Relaxed structures from a DFT study of these cases:
- an As vacancy with added O near the interface of Al2O3 on Ga-terminated GaAs(001)
- an As vacancy near the interface of Al2O3 on Ga-terminated GaAs(001)

They can include metastable forms and reference structures, such as a clean host or a free molecule. Learned potentials proposed many of the starting structures, and made any amorphous part.

A periodic cell (Al56As47Ga56H2O96, charge -1), relaxed in r2SCAN:
257
Lattice="11.3358 0 0 0 11.3358 0 -0.0466 0.1965 31.2178" pbc="T T T"
O 1.723 4.088 0.248
Ga 8.665 8.701 0.162
Ga 2.577 8.829 0.235
Ga 8.162 2.745 0.267
Ga 5.793 5.517 0.324
Ga 0.131 11.267 0.314
Ga 5.264 0.479 0.485
Ga 2.861 2.912 0.979
As 9.808 4.306 1.391
As 1.252 7.169 1.477
As 7.054 7.286 1.492
As 4.093 10.075 1.709
As 9.882 10.079 1.739
As 1.327 1.352 1.918
As 6.949 1.476 1.881
As 4.356 4.463 1.952
Ga 8.45 5.763 2.925
Ga 11.213 2.987 3.003
Ga 2.684 5.867 3.047
Ga 5.6 8.633 3.015
Ga 11.284 8.556 3.056
Ga 8.434 0.065 3.205
Ga 2.772 0.034 3.305
Ga 5.687 2.992 3.335
As 9.825 1.593 4.514
As 1.31 4.383 4.462
As 9.833 7.156 4.454
As 4.145 7.262 4.471
As 6.976 9.997 4.549
As 4.182 1.542 4.619
As 7.116 4.465 4.574
As 1.302 9.954 4.59
Ga 11.235 0.132 5.923
Ga 5.575 5.844 5.904
Ga 11.25 5.786 5.926
Ga 8.426 8.574 5.922
Ga 5.596 0.123 6.012
Ga 2.719 2.984 5.953
Ga 8.455 2.99 5.988
Ga 2.762 8.614 5.992
As 4.165 4.421 7.328
As 9.824 10.04 7.331
As 1.304 1.545 7.357
As 7.011 1.583 7.386
As 9.853 4.394 7.397
As 1.326 7.203 7.375
As 6.984 7.219 7.367
As 4.147 10.056 7.405
Ga 2.706 0.139 8.813
Ga 8.429 0.135 8.769
Ga 5.569 3.021 8.787
Ga 11.239 2.953 8.806
Ga 2.766 5.815 8.789
Ga 8.4 5.802 8.798
Ga 5.583 8.649 8.803
Ga 11.247 8.65 8.79
As 9.812 1.537 10.223
As 4.143 1.586 10.168
As 1.335 4.39 10.158
As 6.972 4.435 10.25
As 9.815 7.233 10.192
As 4.157 7.255 10.221
As 7.013 10.076 10.179
As 1.285 10.067 10.264
Ga 5.585 0.176 11.558
Ga 2.713 2.987 11.592
Ga 8.382 2.961 11.636
Ga 11.269 5.809 11.576
Ga 8.406 8.656 11.622
Ga 11.177 0.138 11.726
Ga 5.582 5.91 11.702
Ga 2.734 8.646 11.682
As 1.32 1.592 13.044
As 6.916 1.568 13.05
As 4.101 4.436 12.975
As 9.85 4.388 12.96
As 1.287 7.206 13.047
As 4.196 10.148 13
As 6.989 7.389 13.142
As 9.74 10.012 13.147
Ga 8.529 5.89 14.35
Ga 2.808 0.22 14.432
Ga 5.445 3.029 14.41
Ga 11.215 3 14.453
Ga 2.757 5.828 14.467
Ga 8.127 11.331 14.522
Ga 11.225 8.578 14.553
Ga 5.616 8.971 14.627
O 6.636 10.508 15.524
As 6.993 4.482 15.571
As 9.786 1.415 15.78
As 1.55 9.977 15.753
As 4.114 7.338 15.858
As 4.1 1.662 15.97
As 1.33 4.347 15.958
As 9.772 7.189 15.959
Ga 8.211 2.891 16.848
Ga 0.172 0.139 16.993
Ga 5.88 0.306 16.989
Ga 5.664 5.882 17.052
Ga 0.095 6.001 17.346
Ga 2.342 2.712 17.583
Ga 2.691 8.535 17.641
Ga 8.112 8.536 17.604
O 7.015 1.683 17.801
O 0.993 7.642 17.92
H 4.936 4.81 17.965
O 6.7 7.118 17.988
O 1.26 1.214 18.18
O 8.721 3.613 18.443
O 11.211 10.338 18.46
O 4.962 11.047 18.503
O 4.309 8.251 18.687
O 11.28 5.006 18.916
Al 11.202 8.625 18.887
O 2.817 3.852 18.985
O 9.661 7.763 19.006
O 2.393 9.98 19.163
Al 7.579 2.357 19.448
Al 5.873 7.529 19.538
Al 1.15 11.247 19.542
Al 10.048 3.822 19.673
Al 4.053 9.635 19.768
Al 5.278 0.69 19.9
O 6.423 3.721 20.033
Al 4.41 3.997 20.032
Al 1.4 4.694 20.117
O 4.961 5.985 20.249
O 6.968 0.679 20.26
O 9.141 2.268 20.319
O 1.903 6.535 20.288
O 0.352 3.111 20.372
O 4.402 2.136 20.522
O 7.372 6.85 20.452
O 6.087 9.209 20.475
Al 8.931 7.595 20.598
O 0.165 8.636 20.668
Al 7.259 5.13 20.795
O 10.93 11.265 20.787
O 9.082 4.863 20.873
O 1.902 0.839 21.002
Al 3.492 6.639 21.02
O 4.351 10.966 21.041
O 8.789 9.302 21.114
O 3.822 8.396 21.187
Al 7.371 10.434 21.173
O 3.119 4.575 21.258
Al 9.756 1.091 21.36
Al 0.619 7.04 21.432
Al 10.458 9.765 21.591
Al 3.498 1.083 21.687
Al 0.928 2.149 21.687
O 0.361 5.244 21.681
O 9.967 7.101 22.061
O 8.578 0.2 22.219
Al 5.074 9.186 22.223
Al 10.04 5.215 22.397
O 6.773 5.135 22.518
O 10.786 1.791 22.645
O 2.129 2.756 22.848
O 6.496 10.271 22.83
O 3.558 6.496 22.903
Al 2.965 4.452 23.018
O 6.064 7.807 23.043
O 1.086 7.629 23.058
O 6.691 2.068 23.248
O 9.048 3.816 23.332
Al 5.404 6.118 23.303
O 10.766 9.66 23.345
O 4.011 0.806 23.37
Al 7.26 3.745 23.507
O 4.623 4.324 23.605
O 3.762 9.37 23.591
Al 7.668 0.309 23.741
Al 10.689 7.582 23.832
Al 2.691 7.876 23.786
Al 9.864 2.416 24.015
O 10.649 5.787 24.046
Al 7.158 8.825 24.077
Al 5.333 1.582 24.236
O 1.518 0.669 24.281
Al 3.095 10.868 24.41
Al 0.401 10.654 24.471
Al 1.548 2.561 24.61
O 2.038 4.436 24.58
O 8.253 10.163 24.576
O 8.79 7.781 24.684
O 8.763 1.364 24.844
O 11.166 3.049 24.992
O 1.784 9.67 25.006
O 5.294 6.238 25.065
O 6.421 0.47 25.196
O 6.813 4.166 25.153
Al 4.994 4.412 25.383
Al 10.884 4.772 25.417
O 4.668 2.605 25.485
O 2.364 7.165 25.487
Al 9.504 9.36 25.49
O 11.039 8.142 25.583
O 6.117 8.924 25.611
O 10.627 10.76 25.827
O 3.993 11.369 25.9
Al 2.26 5.444 26.03
Al 1.358 8.447 26.22
O 9.397 5.101 26.346
Al 5.848 7.301 26.317
Al 5.649 10.497 26.349
Al 7.789 1.133 26.41
O 2.034 2.282 26.378
Al 8.966 7.079 26.496
Al 3.703 1.693 26.583
Al 7.6 4.546 26.701
O 3.77 4.827 26.657
O 0.637 5.213 26.759
O 7.339 6.479 26.8
O 7.929 2.763 27.047
O 8.887 8.897 27.09
O 4.617 7.213 27.578
Al 10.541 11.07 27.554
O 6.675 11.476 27.607
O 9.074 0.664 27.809
Al 0.868 2.286 27.769
O 6.069 4.507 27.815
O 2.091 9.003 27.756
O 4.827 9.823 27.835
O 0.701 0.542 28.025
O 10.68 3.144 28.002
O 9.934 6.898 28.003
Al 10.402 5.159 28.105
O 4.357 1.662 28.198
Al 4.525 5.516 28.258
Al 9.019 2.64 28.437
Al 3.75 8.52 28.386
O 11.01 9.687 28.521
O 8.647 4.495 28.776
Al 9.657 8.534 28.76
Al 4.845 11.302 28.756
Al 1.428 10.345 28.916
O 1.867 2.831 29.117
O 3.059 5.366 29.134
Al 7.697 11.445 29.211
Al 6.971 4.86 29.298
O 3.033 11.283 29.286
Al 3.147 1.713 29.52
O 0.109 5.347 29.583
O 5.708 6.047 29.728
O 8.42 9.831 29.708
Al 1.72 4.57 29.789
O 8.285 1.837 29.886
O 3.516 8.476 30.069
O 6.011 11.445 30.082
H 10.779 0.969 30.394
O 9.783 7.722 30.474
O 1.178 10.153 30.706
O 6.9 4.227 30.934
O 3.941 1.98 31.047
Ga 10.862 6.258 31.14

A periodic cell (Al56As47Ga56H2O96, charge +1), relaxed in r2SCAN:
257
Lattice="11.3358 0 0 0 11.3358 0 -0.0466 0.1965 31.2178" pbc="T T T"
Ga 8.653 8.703 0.166
Ga 2.568 8.827 0.241
Ga 8.155 2.743 0.268
O 1.731 4.101 0.256
Ga 5.781 5.507 0.331
Ga 0.118 11.261 0.315
Ga 5.259 0.477 0.491
Ga 2.854 2.909 0.984
As 9.8 4.3 1.39
As 1.245 7.163 1.481
As 7.044 7.277 1.489
As 4.086 10.068 1.711
As 9.874 10.071 1.744
As 1.318 1.346 1.914
As 6.946 1.469 1.883
As 4.351 4.453 1.963
Ga 8.438 5.75 2.914
Ga 11.201 2.975 2.991
Ga 2.672 5.852 3.039
Ga 5.587 8.615 3.004
Ga 11.273 8.545 3.051
Ga 8.425 0.053 3.202
Ga 2.76 0.022 3.296
Ga 5.68 2.976 3.334
As 9.82 7.138 4.447
As 9.82 1.577 4.511
As 1.299 4.363 4.455
As 4.134 7.242 4.467
As 6.965 9.973 4.538
As 4.172 1.522 4.615
As 7.109 4.449 4.571
As 1.294 9.938 4.585
Ga 11.228 0.113 5.908
Ga 2.703 2.959 5.935
Ga 5.561 5.817 5.888
Ga 11.234 5.762 5.902
Ga 8.41 8.549 5.903
Ga 5.584 0.089 5.986
Ga 8.446 2.97 5.973
Ga 2.751 8.59 5.975
As 4.152 4.385 7.317
As 9.813 10.013 7.313
As 1.295 1.519 7.357
As 7.006 1.541 7.359
As 9.844 4.372 7.389
As 1.309 7.175 7.356
As 6.967 7.192 7.359
As 4.136 10.028 7.395
Ga 8.425 0.104 8.738
Ga 5.549 2.953 8.74
Ga 2.698 0.104 8.795
Ga 11.224 2.927 8.787
Ga 2.74 5.777 8.75
Ga 8.386 5.777 8.77
Ga 5.566 8.618 8.78
Ga 11.229 8.619 8.755
As 1.324 4.357 10.15
As 4.144 1.529 10.168
As 9.804 1.497 10.212
As 6.97 4.352 10.189
As 4.122 7.22 10.193
As 9.797 7.215 10.181
As 1.252 10.039 10.245
As 7.009 10.045 10.159
Ga 5.614 0.134 11.549
Ga 11.246 5.785 11.533
Ga 2.698 2.928 11.556
Ga 8.352 2.892 11.606
Ga 5.543 5.789 11.566
Ga 2.685 8.612 11.634
Ga 8.418 8.671 11.599
Ga 11.166 0.11 11.717
As 9.863 4.316 12.909
As 4.084 4.382 12.931
As 1.334 1.543 13.048
As 6.986 7.244 12.985
As 4.172 10.104 12.975
As 6.918 1.521 13.078
As 1.25 7.165 13.051
As 9.686 10.051 13.186
Ga 8.445 5.738 14.227
Ga 5.274 8.404 14.273
Ga 5.412 2.978 14.373
Ga 11.233 2.975 14.434
Ga 2.704 5.713 14.414
Ga 2.846 0.206 14.453
Ga 11.274 8.696 14.477
Ga 8.161 11.424 14.676
As 6.97 4.428 15.559
As 9.847 1.498 15.829
As 9.886 6.991 15.78
As 1.567 9.991 15.787
As 1.364 4.28 15.943
As 3.97 7.192 15.887
O 6.991 10.743 15.928
As 4.115 1.657 15.995
Ga 8.262 2.955 16.91
Ga 0.196 0.187 17.007
Ga 5.585 5.789 16.994
Ga 5.955 0.429 17.052
Ga 0.253 5.942 17.333
Ga 2.393 2.703 17.618
Ga 8.417 7.381 17.56
Ga 2.661 8.617 17.689
O 7.031 1.825 17.868
O 6.676 7.114 17.933
O 0.95 7.658 17.903
H 4.984 4.754 18
O 1.29 1.221 18.203
O 11.204 10.349 18.447
O 8.727 3.796 18.46
O 4.973 11.142 18.533
O 4.349 8.337 18.597
O 11.298 5.075 18.933
Al 11.173 8.65 18.865
O 2.837 3.893 18.987
O 9.543 7.815 18.975
O 2.401 9.987 19.178
Al 7.567 2.431 19.498
Al 5.832 7.585 19.552
Al 1.156 11.269 19.565
Al 10.069 3.878 19.688
Al 4.126 9.714 19.73
Al 5.274 0.767 19.947
O 6.419 3.771 20.077
Al 4.407 4.037 20.067
Al 1.418 4.737 20.148
O 4.937 6.025 20.2
O 6.969 0.754 20.282
O 9.179 2.298 20.256
O 1.909 6.594 20.295
O 0.378 3.158 20.367
O 7.37 6.872 20.383
O 6.132 9.276 20.386
O 4.388 2.196 20.567
O 0.056 8.608 20.633
Al 8.898 7.644 20.681
Al 7.273 5.163 20.826
O 10.933 11.285 20.767
O 9.088 4.904 20.887
O 1.902 0.862 21.006
Al 3.497 6.678 21.041
O 3.918 8.421 21.115
O 8.78 9.352 21.098
O 4.356 11.009 21.053
Al 7.364 10.496 21.177
Al 9.767 1.133 21.339
O 3.109 4.631 21.272
Al 0.618 7.065 21.444
Al 10.441 9.811 21.604
Al 3.484 1.125 21.726
Al 0.94 2.187 21.688
O 0.344 5.286 21.672
O 9.919 7.123 22.096
O 8.592 0.24 22.205
Al 5.068 9.234 22.244
Al 10.033 5.237 22.428
O 6.787 5.193 22.533
O 10.787 1.839 22.619
O 2.161 2.766 22.84
O 6.494 10.313 22.807
O 3.566 6.563 22.905
Al 2.981 4.47 23.039
O 1.075 7.669 23.05
O 6.081 7.848 23.025
O 6.692 2.102 23.251
O 9.045 3.84 23.326
Al 5.405 6.166 23.33
O 10.78 9.697 23.332
O 4.022 0.824 23.387
Al 7.254 3.781 23.523
O 4.641 4.378 23.607
O 3.749 9.397 23.564
Al 7.682 0.335 23.743
Al 2.669 7.917 23.821
Al 10.677 7.602 23.858
Al 9.868 2.44 24.012
O 10.666 5.806 24.054
Al 7.171 8.834 24.098
O 1.521 0.684 24.278
Al 5.346 1.596 24.255
Al 3.1 10.893 24.422
O 8.271 10.174 24.547
Al 0.408 10.666 24.484
Al 1.558 2.578 24.623
O 2.048 4.451 24.58
O 8.793 7.796 24.692
O 8.776 1.38 24.837
O 11.175 3.073 24.976
O 1.796 9.672 25.001
O 5.3 6.281 25.079
O 6.439 0.482 25.194
O 6.819 4.203 25.163
Al 5.007 4.443 25.402
Al 10.883 4.788 25.432
O 4.671 2.633 25.483
O 2.35 7.18 25.494
Al 9.501 9.383 25.513
O 11.04 8.176 25.584
O 6.124 8.948 25.614
O 10.63 10.778 25.833
O 4.005 11.394 25.901
Al 2.259 5.458 26.045
Al 1.355 8.465 26.243
O 9.395 5.126 26.345
Al 5.853 7.329 26.345
Al 7.802 1.146 26.419
O 2.038 2.3 26.382
Al 5.658 10.519 26.366
Al 8.961 7.093 26.516
Al 3.712 1.721 26.593
Al 7.605 4.564 26.723
O 3.772 4.848 26.657
O 0.638 5.226 26.763
O 7.338 6.499 26.82
O 7.933 2.778 27.039
O 8.878 8.911 27.098
O 4.615 7.231 27.589
Al 10.549 11.092 27.564
O 6.688 11.488 27.605
O 9.082 0.684 27.806
Al 0.87 2.304 27.78
O 6.058 4.519 27.81
O 2.094 9.023 27.764
O 4.825 9.838 27.838
O 0.709 0.56 28.031
O 10.678 3.161 27.999
O 9.944 6.917 28.007
Al 10.398 5.173 28.118
O 4.356 1.67 28.209
Al 4.515 5.534 28.268
Al 9.018 2.649 28.436
Al 3.749 8.534 28.399
O 11.011 9.701 28.518
O 8.631 4.51 28.761
Al 9.657 8.551 28.773
Al 4.828 11.307 28.775
Al 1.428 10.358 28.928
O 1.869 2.848 29.124
O 3.029 5.399 29.113
Al 7.692 11.454 29.219
Al 6.954 4.859 29.302
O 3.027 11.294 29.301
Al 3.144 1.725 29.531
O 0.096 5.35 29.596
O 5.684 6.037 29.736
O 8.421 9.841 29.713
Al 1.714 4.587 29.797
O 8.28 1.846 29.883
O 3.519 8.49 30.079
O 6.007 11.449 30.086
H 10.762 0.96 30.396
O 9.777 7.729 30.48
O 1.169 10.15 30.713
O 6.895 4.226 30.937
O 3.94 1.982 31.058
Ga 10.851 6.265 31.148

A periodic cell (Al56As47Ga56H2O96, net moment 1 μB), relaxed in r2SCAN:
257
Lattice="11.3358 0 0 0 11.3358 0 -0.0466 0.1965 31.2178" pbc="T T T"
O 1.731 4.097 0.245
Ga 8.65 8.697 0.163
Ga 2.565 8.823 0.238
Ga 8.152 2.74 0.27
Ga 5.777 5.502 0.332
Ga 0.114 11.256 0.314
Ga 5.254 0.472 0.491
Ga 2.849 2.905 0.983
As 9.796 4.295 1.388
As 1.242 7.158 1.478
As 7.041 7.269 1.486
As 4.082 10.063 1.708
As 9.87 10.065 1.741
As 1.313 1.341 1.91
As 6.942 1.463 1.881
As 4.347 4.446 1.962
Ga 8.433 5.742 2.92
Ga 11.195 2.967 2.996
Ga 2.668 5.846 3.045
Ga 5.582 8.606 3.005
Ga 11.268 8.538 3.055
Ga 8.419 0.043 3.205
Ga 5.673 2.968 3.339
Ga 2.753 11.351 3.297
As 9.816 7.13 4.447
As 9.813 1.568 4.51
As 1.293 4.355 4.454
As 4.13 7.236 4.468
As 6.958 9.96 4.536
As 4.166 1.513 4.616
As 7.103 4.44 4.573
As 1.288 9.932 4.586
Ga 11.218 0.103 5.918
Ga 2.696 2.95 5.943
Ga 5.554 5.808 5.9
Ga 11.229 5.753 5.91
Ga 8.402 8.538 5.911
Ga 5.574 0.075 5.991
Ga 8.438 2.957 5.981
Ga 2.744 8.583 5.984
As 4.145 4.374 7.321
As 9.803 10.002 7.316
As 1.288 1.51 7.359
As 6.999 1.52 7.357
As 9.838 4.362 7.389
As 1.303 7.166 7.358
As 6.961 7.183 7.365
As 4.128 10.019 7.402
Ga 5.544 2.932 8.745
Ga 2.684 0.094 8.811
Ga 8.408 0.082 8.754
Ga 11.217 2.917 8.796
Ga 2.738 5.774 8.763
Ga 8.379 5.76 8.783
Ga 5.559 8.609 8.799
Ga 11.224 8.611 8.766
As 4.135 1.518 10.175
As 9.795 1.481 10.21
As 6.959 4.328 10.184
As 1.317 4.351 10.153
As 4.117 7.209 10.204
As 9.789 7.207 10.181
As 6.995 10.033 10.181
As 1.25 10.02 10.255
Ga 11.239 5.781 11.541
Ga 5.564 0.097 11.586
Ga 2.694 2.925 11.567
Ga 8.342 2.874 11.606
Ga 5.558 5.791 11.58
Ga 8.38 8.617 11.625
Ga 11.156 0.091 11.718
Ga 2.714 8.621 11.672
As 9.853 4.302 12.906
As 4.078 4.386 12.935
As 1.323 1.532 13.043
As 6.929 7.237 13.007
As 4.21 10.031 13.037
As 6.903 1.508 13.075
As 1.249 7.161 13.05
As 9.669 10.035 13.18
Ga 8.417 5.745 14.187
Ga 2.854 0.176 14.413
Ga 5.408 2.979 14.375
Ga 11.228 2.968 14.43
Ga 2.708 5.728 14.432
Ga 11.27 8.694 14.472
Ga 5.596 8.668 14.621
Ga 8.171 0.098 14.675
As 6.956 4.439 15.562
As 9.843 1.51 15.83
As 9.875 6.979 15.759
As 1.562 9.99 15.778
As 1.35 4.27 15.934
As 3.974 7.194 15.868
As 4.098 1.646 15.979
O 7.07 10.811 16.014
Ga 8.242 2.961 16.909
Ga 0.191 0.185 16.992
Ga 5.548 5.786 17.01
Ga 5.941 0.457 17.061
Ga 0.237 5.935 17.317
Ga 8.404 7.404 17.528
Ga 2.383 2.703 17.599
Ga 2.69 8.539 17.631
O 6.998 1.858 17.893
O 6.678 7.101 17.945
O 0.943 7.643 17.894
H 5.028 4.719 18.051
O 1.283 1.222 18.197
O 11.191 10.357 18.442
O 8.722 3.79 18.468
O 4.967 11.139 18.54
O 4.365 8.337 18.616
Al 11.178 8.653 18.842
O 11.294 5.078 18.932
O 2.827 3.889 18.982
O 9.538 7.831 18.954
O 2.384 9.978 19.166
Al 7.57 2.449 19.505
Al 5.845 7.596 19.549
Al 1.158 11.267 19.544
Al 10.068 3.883 19.685
Al 4.088 9.717 19.719
Al 5.284 0.76 19.947
Al 4.415 4.039 20.044
O 6.425 3.779 20.103
Al 1.423 4.735 20.128
O 4.956 6.043 20.216
O 6.976 0.75 20.291
O 9.177 2.307 20.271
O 1.917 6.59 20.285
O 0.376 3.161 20.365
O 7.383 6.886 20.391
O 6.135 9.274 20.423
O 4.396 2.193 20.558
O 0.054 8.603 20.618
Al 8.914 7.655 20.662
Al 7.274 5.181 20.829
O 10.94 11.289 20.767
O 9.091 4.911 20.888
O 1.906 0.864 20.997
Al 3.504 6.687 21.031
O 3.889 8.434 21.123
O 8.789 9.36 21.098
O 4.356 11.006 21.058
Al 7.373 10.499 21.182
Al 9.772 1.133 21.339
O 3.123 4.633 21.261
Al 0.627 7.066 21.429
Al 10.453 9.81 21.592
Al 3.487 1.129 21.716
Al 0.944 2.186 21.677
O 0.353 5.29 21.67
O 9.925 7.13 22.09
O 8.601 0.245 22.213
Al 5.072 9.251 22.216
Al 10.04 5.246 22.42
O 6.798 5.209 22.541
O 10.795 1.838 22.62
O 2.165 2.77 22.832
O 6.501 10.323 22.818
O 3.569 6.561 22.899
Al 2.988 4.476 23.024
O 1.083 7.677 23.038
O 6.075 7.86 23.023
O 6.7 2.111 23.252
O 9.053 3.847 23.329
Al 5.41 6.176 23.32
O 10.784 9.698 23.326
O 4.025 0.835 23.383
Al 7.261 3.79 23.52
O 4.646 4.379 23.602
O 3.756 9.407 23.562
Al 7.685 0.343 23.743
Al 10.684 7.611 23.844
Al 2.68 7.923 23.802
Al 9.873 2.443 24.007
O 10.671 5.815 24.05
Al 7.163 8.852 24.087
Al 5.35 1.608 24.248
O 1.524 0.691 24.272
Al 3.105 10.899 24.413
Al 0.41 10.673 24.475
Al 1.563 2.584 24.611
O 2.054 4.455 24.57
O 8.271 10.184 24.555
O 8.795 7.803 24.689
O 8.781 1.387 24.838
O 11.179 3.077 24.973
O 1.798 9.682 24.996
O 5.304 6.285 25.073
O 6.439 0.493 25.194
O 6.822 4.207 25.162
Al 5.01 4.449 25.393
Al 10.884 4.793 25.423
O 4.674 2.639 25.482
O 2.356 7.186 25.481
Al 9.504 9.385 25.505
O 11.045 8.18 25.575
O 6.124 8.955 25.612
O 10.634 10.781 25.827
O 4.005 11.399 25.898
Al 2.262 5.464 26.031
Al 1.36 8.471 26.228
O 9.397 5.127 26.341
Al 5.856 7.334 26.337
Al 7.803 1.15 26.414
O 2.04 2.304 26.374
Al 5.657 10.525 26.361
Al 8.963 7.099 26.506
Al 3.713 1.725 26.587
O 3.774 4.856 26.649
Al 7.607 4.567 26.721
O 0.642 5.23 26.754
O 7.341 6.504 26.816
O 7.931 2.78 27.04
O 8.883 8.915 27.093
O 4.619 7.236 27.584
Al 10.549 11.093 27.557
O 6.689 11.49 27.603
O 9.084 0.686 27.802
Al 0.87 2.307 27.769
O 6.059 4.523 27.807
O 2.093 9.025 27.755
O 4.824 9.843 27.834
O 0.71 0.562 28.023
O 10.678 3.163 27.994
O 9.946 6.919 27.998
Al 10.398 5.176 28.11
O 4.354 1.673 28.204
Al 4.516 5.538 28.262
Al 9.018 2.65 28.434
Al 3.748 8.538 28.391
O 11.011 9.704 28.515
O 8.63 4.513 28.757
Al 9.658 8.553 28.768
Al 4.827 11.311 28.771
Al 1.427 10.357 28.923
O 1.869 2.85 29.114
O 3.028 5.401 29.104
Al 7.691 11.454 29.217
Al 6.953 4.859 29.3
O 3.025 11.296 29.294
Al 3.141 1.726 29.526
O 0.096 5.351 29.588
O 5.681 6.035 29.734
O 8.419 9.84 29.708
Al 1.714 4.588 29.789
O 8.279 1.845 29.879
O 3.513 8.492 30.07
O 6.005 11.449 30.083
H 10.76 0.951 30.389
O 9.775 7.726 30.472
O 1.169 10.149 30.707
O 6.89 4.22 30.931
O 3.937 1.98 31.053
Ga 10.849 6.261 31.147
